{"formula": "Al2CuNi", "sg": "P4/mmm, no. 123", "case": "-2% biaxial strain in the (001) plane", "xc": "DFT-PBE", "remark": "without LO-TO splitting", "ω_max(Γ) [cm-1]": 331}